Computed values

N on O's site near the interface of amorphous Al2O3 on amorphous InGa3Zn2O8, 0.2 Å into the amorphous InGa3Zn2O8 from interface 1, at a site bonded to 1 Al + 1 Ga + 1 Zn
functional: DFT-r2SCAN
remark: one site in one model; a metastable level in HSE06; the glass itself may hold the carrier; includes a wider rearrangement of the stack; not converged with the cell's size; the same calculation in HSE06 missed its lab check
E(+2/+1) − EV, with EV of amorphous InGa3Zn2O8: 1.45 eV

Zn_Hf defect near the interface between amorphous HfO2 and the amorphous InGa3Zn2O8 beneath it, 2.5 Å from interface 2 in a-HfO2, coordinated by 6 O
functional: TASK
remark: one site in one model; the glass itself may hold the carrier; includes a wider rearrangement of the stack; involves a charge at which the stack's own anions bond to each other; the same calculation in HSE06 missed its lab check
E(+3/+2) − EV, with EV of amorphous InGa3Zn2O8: 0.16 eV